{"compound": "amorphous SiO2 with 4.1 OH per nm², carrying the product of O-H* + Mo(C6H6)2 → O-Mo(C6H6)(C6H6·H)*", "system": "reaction Mo(C6H6)(C6H6·H)* + H2 → MoH(C6H6)(C6H6·H)* + H* (with that H on an atom that held the fragment, and then MoC12H14 leaves to the gas), supercell area of 1.45 nm²", "method": "optB88-vdW//r2SCAN+rVV10", "remark": "not checked against measurements; one patch of a glass that a learned potential made; the precursor's own reaction is doubtful; the slab has a lower form", "reaction energy (from the separated reactants to the adsorbed products) [eV]": 0.01, "reaction energy (from the separated reactants to the separated products) [eV]": 1.54, "desorption energy of the gaseous product [eV]": 1.52}
{"compound": "low-density non-crystalline InGaZnO4 (mass density 5.24 g/cm³)", "system": "O atom (bonded to 1 In and 2 Ga; 3.67 Å from the defect) at an O vacancy holding two H (charge 0; as two H on metals; the missing O was bonded to 2 In and 1 Ga; nearest metals Ga at 1.8 Å, In at 2.3 Å, In at 2.4 Å, Ga at 3.2 Å and Ga at 3.4 Å)", "method": "r2SCAN meta-GGA", "remark": "such values missed their lab check; a learned potential made the glass", "quadrupole coupling C_Q of ¹⁷O [MHz]": 5.09, "field-gradient asymmetry η": 0.24}
{"compound": "c-Si", "system": "substitutional germanium impurity adjacent to hydrogen in an interstitial position, charge -1, C3v symmetry, local vibrational mode: the highest of 2, mainly a stretch of Si-H", "method": "RPBE at r2SCAN's lattice", "remark": "rough, as the stretch pulls hard on its neighbours", "harmonic wavenumber (64-site cell, one k-point) [cm-1]": 1260}
{"compound": "bimolecular surface reaction of RuCl2(CO)3 and AlH2 adsorbates to RuCl(CO)3 and AlH2Cl adsorbates on the (0001) face of ruthenium", "method": "r2SCAN+rVV10//rev-vdW-DF2", "remark": "this method puts whole depositions too far uphill", "reaction energy (each species adsorbed separately) [eV]": -1.39}
{"compound": "clean Ir(111)", "system": "F atom (bonded to Mo; F-Mo 1.84 Å; one of 2 alike) of intact adsorbed MoF6, surface concentration Γ = 0.98 nm⁻²", "method": "PBEsol ΔSCF on r2SCAN+rVV10 geometries", "remark": "not checked against measurements; partly dissociated, with a bond stretched by over 18%", "core-level F 1s binding-energy shift (relative to F bonded to Mo in gaseous MoF6, after adding the adsorbate-free surface's work function) [eV]": -3.98}
{"compound": "bixbyite In2O3", "system": "substitutional zinc impurity at the indium site, charge 0, spin 1/2, on the In site with 6 O at a mean 2.19 Å, about C2 symmetry, nucleus: O with 4 In at 2.18 to 2.26 Å, 2.92 Å from the atom with the most spin, mean of 2 alike", "method": "DD-PBE0 on HSE06 geometries", "remark": "a lower, rearranged state exists", "isotropic ¹⁷O hyperfine coupling a [MHz]": -0.85, "axial ¹⁷O hyperfine coupling b (A∥ = a + 2b) [MHz]": -4.71, "quadrupole coupling eQVzz/h of ¹⁷O [MHz]": 2.13, "net spin on the atom (in its Voronoi cell) [electrons]": 0.025}
{"compound": "amorphous HfO2 with 6.7 OH per nm²", "system": "reaction Ru(EtCp)2 → Ru(EtCp)* + EtCp* (Ru(EtCp)2 = bis(ethylcyclopentadienyl)ruthenium), 1.19 nm² cell", "method": "r2SCAN+rVV10", "remark": "not checked against measurements; one patch of a glass that a learned potential made", "reaction energy (from the separated reactants to the adsorbed products) [eV]": 1.53}
{"compound": "C", "space_group": "Fd-3m", "system": "Mo on C's site, neutral, 2 unpaired electrons", "method": "HSE06 (partly with r2SCAN force constants) + T-matrix and Boltzmann transport", "remark": "the same calculation in r2SCAN missed its lab check; leaves out scattering by the defect's spin or reorientation; rough, as it's largely extrapolated to long waves; from a small supercell, whose images affect the defect strongly", "lattice thermal conductivity at 300 K (1e21 defects/cm³) [W/(m K)]": 126}
{"compound": "isolated Mo adatom on Mo(110) biaxially compressed by 3%", "method": "r2SCAN+rVV10", "distance to the nearest Mo atom (at the easiest hop's saddle) [Å]": 2.34, "height above the clean surface's outermost atom (at the easiest hop's saddle) [Å]": 1.87, "Bader charge (at the easiest hop's saddle) [e]": -0.04, "magnitude of its Hirshfeld spin moment (at the easiest hop's saddle) [μB]": 0.00}